r²SCAN with a full core hole run on low-density a-InGaZnO4 (ρ = 5.53 g/cm³), O atom (neighbours Ga at 1.79 Å (which has 4 O), Zn at 2.02 Å (4 O), In at 2.10 Å (6 O)), defect-free, quenched sample 8, 1 eV broadening, energy scale calibrated to ZnO's measured peak (remark: not checked against measurements; a learned potential made the glass) finished: O K-edge XAS peak cross-section (1st of 3 peaks) = 1.11 Mb, peak absorption cross section at the oxygen K edge (2nd peak out of 3) = 0.78 Mb, O K-edge XANES peak cross-section (peak 3 of 3) = 0.38 Mb
PBE0-D3(BJ)/SMD//B3LYP-D4 run on neutral aqueous hydrolysis of SiH(OH)2-H at the Si–H bond, 3 further explicit waters, in pure water, associative path (remark: this method missed its lab check) finished: ΔG of the reactant complex vs. separated reactants (25 °C) = 8.0 kJ/mol, Gibbs free energy change for forming the intermediate adduct from the separated reactants at 25 °C = 74.7 kJ/mol, relative Gibbs energy of TS2 (Si-H cleavage and H transfer, 25 °C, separated reactants = 0) = 91.0 kJ/mol, G(product complex) − G(separated reactants) at 25 °C = -74.1 kJ/mol
r²SCAN run on cubic Sc2O3 (Ia-3), Mg on Sc's site next to Zr on Sc's site, charge 0, on the Sc site with 6 O at 2.12 Å and the Sc site with 6 O at 2.08 to 2.16 Å finished: average Bader charge of 2 O atoms 1.4 Å from the defect center = -1.40 e, net Bader charge of one oxygen atom located 2.5 Å from the centre of the defect = -1.41 e, average Bader charge of 3 O atoms 2.8 Å from the defect center = -1.39 e, net Bader charge of one scandium atom located 2.8 Å from the centre of the defect = 2.07 e, net Bader charge of one oxygen atom located 3.1 Å from the centre of the defect = -1.38 e, average Bader charge of 2 O atoms 3.5 Å from the defect center = -1.41 e
HSE run on monoclinic HfO2 (P21/c), F on O's site next to Sr on Hf's site, charge 0, spin 1/2, on the O site with 3 Hf at a mean 2.08 Å, about C1 symmetry, nucleus: Sr with 1 F at 2.30 Å and 6 O at 2.31 to 2.47 Å, part of the defect, 2.37 Å from the atom with the most spin (remark: this charge is never the stable one; the isotropic part lacks core polarization) finished: isotropic ⁸⁷Sr hyperfine coupling constant = -17.6 MHz, dipolar hyperfine coupling constant T of ⁸⁷Sr (A∥ = a_iso + 2T) = -5.61 MHz
binary-encounter-Bethe (BEB) theory on G0W0 levels//ωB97X-D3(BJ) run on gaseous Ga(OAc), name: (acetato)gallium (remark: not checked against measurements) finished: total electron-impact ionization cross section Q_ion(10 eV) = 0.112 Å², total electron-impact ionization cross section Q_ion(12 eV) = 0.522 Å², total electron-impact ionization cross section Q_ion(15 eV) = 1.49 Å², total electron-impact ionization cross section Q_ion(20 eV) = 3.70 Å², total electron-impact ionization cross section Q_ion(30 eV) = 7.03 Å², total electron-impact ionization cross section Q_ion(50 eV) = 10.1 Å²
rev-vdW-DF2//r²SCAN+rVV10 run on otherwise uncovered (10-10) surface of InN, reaction H2O(g) + H* → OH* + H2(g) (exchange with a surface group; the molecule's H atom bonds to the surface group's H atom, and the rest of the molecule stays on the surface) at a surface In atom, 1.61 nm² cell (remark: not checked against measurements) finished: ΔE_ads before reaction (negative if bound) = -0.75 eV, energy of the separated products relative to the separated reactants = -0.34 eV, pre-desorption reaction energy, from separated reactants to adsorbed products = -0.40 eV, desorption energy E_des (gaseous product) = 0.07 eV
r²SCAN molecular dynamics run on F-exchanged β-Si3N4(0001) (6.0 NH2 and 6.0 NH per nm², 4.0 NH2→F exchanges per nm²), one impact of a neutral 50 eV Ar atom, incident along the normal, on a line that passes 1.43 Å from F 0.2 Å below the top and 1.64 Å from H 0.8 Å below the top, slab at 0 K (remark: not checked against measurements; a longer run might end differently; one trajectory, not a mean) finished: relaxed depth of the Ar that stays, relative to the highest host atom, positive downward = -1.7 Å, distance from the Ar that stays to the nearest H atom (after relaxing) = 3.20 Å, number of the slab's original bonds that stay broken between surviving atoms after relaxing = 8, count of newly formed bonds among the remaining slab atoms after relaxation = 7
transition-state theory with Eckart tunneling on PBE0-D3(BJ)//ωB97X-D3(BJ) run on gas-phase protolysis Pt(CH3)3Cp + N2H4 → Pt(NH2NH)(CH3)2Cp + CH4 (remark: the same calculation in ωB97M-V missed its lab check on rates) finished: common logarithm of the high-pressure limiting rate coefficient in cm³ molecule⁻¹ s⁻¹ at 100 °C = -37.2, common logarithm of the high-pressure limiting rate coefficient in cm³ molecule⁻¹ s⁻¹ at 200 °C = -32.7, common logarithm of the high-pressure limiting rate coefficient in cm³ molecule⁻¹ s⁻¹ at 300 °C = -29.6, common logarithm of the high-pressure limiting rate coefficient in cm³ molecule⁻¹ s⁻¹ at 400 °C = -27.3
r²SCAN+rVV10 run on NH/TiN(111) (1 ML, bulk-continuation N sites), Br atom (no bond to the surface; accepting 3 H bonds from N) of reacted HBr (split into Br (with no bond to the surface) and H (on N)), coverage 1.08 per nm² (remark: an idealized termination; other products may be lower) finished: closest H···acceptor contact distance in hydrogen bonds received from N–H groups = 2.25 Å, vertical offset Δz from the highest non-H atom of the pre-adsorption surface = 2.8 Å
ωB97X-D3(BJ) run on TS of the protolysis PtCl2(CO)2(g) + (CH3)2NNH2(g) → Pt(CH3N(CH3)NH)Cl(CO)2(g) + HCl(g), singlet path finished: imaginary frequency magnitude = 109 cm-1, total Hirshfeld charge of the reactant 1 fragment = -0.07 e
RPBE on r²SCAN+rVV10 geometries run on orthorhombic (Pca2_1) Hf0.5Zr0.5O2(001) ferroelectric capacitor with Mo(110) electrodes at zero bias, 8 cation planes thick, ordered alloy, bcc Mo strained to fit the film, abrupt single-domain model, polarization counted from cubic fluorite, polarized from bottom to top, with one added O atom between cation planes 6 and 7 from the bottom, one per 79 Å², neutral cell (remark: not checked against measurements; includes a change in the film far from the defect) finished: energy to add one O relative to O2 at 0 K, uncorrected = -1.15 eV
r²SCAN on HSE06 geometries run on wurtzite aluminium nitride, Ti_Al–Y_Al pair, charge 0, spin 1/2, about Cs symmetry, nucleus: N with 3 Al at 1.90 to 1.92 Å, 1 Ti at 2.05 Å and 1 Y at 2.90 Å, 2.05 Å from the atom with the most spin finished: ¹⁴N quadrupole coupling constant e²qQ/h = -0.62 MHz, ∫(ρ↑ − ρ↓) dV over the atom's Voronoi cell = 0.037 electrons